Computed values

crystal & space group & functional & average volume per atom [A^3/atom] \\
\hline
Y2SO6 & I-42m & AM05 & 12.6 \\